{"compound": "VW2B2", "space_group": "P4/mbm", "system": "neutral H interstitial, 30-atom cell, from the pure elements", "method": "PET-MAD-S 1.6 (machine-learned potential)", "formation energy E_f [eV]": 0.78}
{"compound": "Na₃GaF₆", "space_group": "R3̄, rhombohedral", "system": "Ge on the Ga site (GeGa), 1 in 4", "method": "HSE06 hybrid DFT", "remark": "doubtful: it includes the strain energy of another functional's geometry", "energy of substitution [eV]": 3.21}
{"compound": "Ba₂UCoO₆", "space_group": "Fm3̄m, cubic", "method": "r2SCAN meta-GGA", "mean atomic volume [Å^3/atom]": 14.5}
{"compound": "Na₅HCl₂F₂", "space_group": "C2/m, monoclinic", "method": "DFT (PBEsol)", "calculated band gap Eg [eV]": 3.71}
{"compound": "T′-La₂CuO₄", "system": "Se on the O site (SeO) (4-fold site), 1 in 20", "method": "HSE06 hybrid DFT", "electronic DOS in a window of about ±0.4 eV centered on the Fermi energy [states/eV per atom]": 0.236}
{"compound": "Cs₂Li₃Br₅", "space_group": "C2/m, monoclinic", "system": "(010) surface, 6.5 Å film", "method": "SOGGA", "remark": "doubtful: it includes the strain energy of another functional's geometry", "surface energy [J m-2]": 0.18}
{"compound": "CeOsSi₃", "space_group": "I4mm, tetragonal", "system": "(100) surface, 10.4 Å film", "method": "mBEEF", "electronic DOS in a window of about ±0.2 eV centered on the Fermi energy [states/eV per atom]": 0.917}
{"compound": "Nb₂O₅", "space_group": "Pmmn, orthorhombic", "method": "SOGGA", "calculated band gap Eg [eV]": 2.29, "expt.": "Nb2O5 (phase not stated): band gap 3.4 eV (n-type)"}
{"compound": "MoFe₂Pt₃", "space_group": "P4/mmm, tetragonal", "method": "TM", "calculated band gap Eg [eV]": 0.00}
{"compound": "Ge₃Si", "space_group": "P2₁/m, monoclinic", "system": "(001) surface, 13.0 Å film, hydrogen-capped", "method": "HSEsol", "EA [eV]": 3.55}
{"compound": "In₂Al₃Ga₃P₆Sb₂", "space_group": "Cm, monoclinic", "method": "PET-OMAD-S (machine-learned potential)", "modulus of rigidity (Hill average) [GPa]": 31.25, "Hill Young's modulus EH [GPa]": 81.12, "highest zone-center phonon frequency of the computed cell [cm^-1]": 425.6, "energy of mixing ΔE_mix (reference states: InGa₃P₃Sb and InAl₃P₃Sb, both in space group P3m1) [meV atom⁻¹]": 2.351, "Poisson's ratio (Voigt–Reuss–Hill average)": 0.298, "empirically estimated Vickers hardness [GPa]": 4.718}
{"compound": "UIr₂Ge₂", "space_group": "P4/nmm, tetragonal", "system": "(100) surface, 6.2 Å film", "method": "DFT-LDA", "remark": "not the ground state", "electronic DOS in a window of about ±0.2 eV centered on the Fermi energy [states/eV per atom]": 1.637, "spin polarization P close to the Fermi level [%]": 71.67}
{"compound": "AlSb", "space_group": "P42/mnm", "method": "HSE06 hybrid DFT", "harmonic average of the effective mass of holes over crystal directions [m0]": 0.272, "expt.": "AlSb (zincblende, F-43m): hole mass 0.4 m_e (300 K)"}
{"compound": "ScV₄Ru₅", "space_group": "P4/mmm, tetragonal", "method": "MACE-MPA-0 (machine-learned potential)", "ΔEf [eV per atom]": -0.33}
{"compound": "CsPbInCl₆", "space_group": "P312, trigonal", "method": "rev-vdW-DF2", "remark": "doubtful: it includes the strain energy of another functional's geometry", "ΔEf [eV per atom]": -1.47}
{"compound": "IrPtB₄", "space_group": "Pmm2, orthorhombic", "method": "PET-OMAD-S (machine-learned potential)", "mean atomic volume [Å^3/atom]": 9.6}
{"compound": "Zr4C2TeSe", "space_group": "P-6m2", "system": "(11-20) surface, 8.7 Å film", "method": "r2SCAN meta-GGA", "calculated band gap Eg [eV]": 0.00}
{"compound": "NaSe₂", "space_group": "I4̄2d, tetragonal", "system": "S on the Se site (SSe) (4-fold site), 1 in 32", "method": "PET-OMAD-S (machine-learned potential)", "energy of substitution [eV]": -0.04}
{"compound": "Mg₂Pd₃Pb", "space_group": "C2/m, monoclinic", "method": "r2SCAN meta-GGA", "θD from elastic constants [K]": 234.6}
{"compound": "Nb₂GaC MAX phase", "space_group": "P6₃/mmc, hexagonal", "system": "Cr on the Nb site (CrNb), 1 in 16", "method": "r2SCAN+SOC", "electronic DOS in a window of about ±0.4 eV centered on the Fermi energy [states/eV per atom]": 0.422}
{"compound": "PbMn2O6", "space_group": "P-31m", "system": "(11-20) surface, 4.9 Å film", "method": "DFT (PBEsol)", "remark": "not the ground state", "highest spin moment of any atom [μB]": 1.495}
{"compound": "Fe₂Te", "space_group": "P3̄m1, trigonal", "system": "2D sheet, 1 layer", "method": "HSE06+D3(BJ)", "electronic DOS in a window of about ±0.2 eV centered on the Fermi energy [states/eV per atom]": 0.317, "spin polarization P close to the Fermi level [%]": -45.42, "highest spin moment of any atom [μB]": 3.037}
{"compound": "In₄Ga₄P₃As₅", "space_group": "P3m1, trigonal", "system": "Se on the P site (SeP) (next to 3 Ga and 1 In), 1 in 9", "method": "r2SCAN+D3(BJ)-ATM", "energy of substitution [eV]": 0.19}
{"compound": "monoclinic InNbO₄", "system": "Ga on the In site (GaIn), 1 in 4", "method": "DFT-LDA", "remark": "doubtful: it includes the strain energy of another functional's geometry", "energy of substitution [eV]": -0.34}